Calculated properties

[PBEsol] TaMo₃ [P4/mmm, No. 123], neutral molybdenum vacancy (site 3 of 4), 32-site supercell, μ_Mo at the Mo-rich limit: defect formation energy = 4.0 eV
[PET-OMat-S (machine-learned potential)] Fe₂Pt₃Ni₃ [Pmmm, No. 47], neutral platinum antisite on the nickel site (site 3 of 3), vs. pure elements, 32 atoms/cell: defect formation energy = 0.2 eV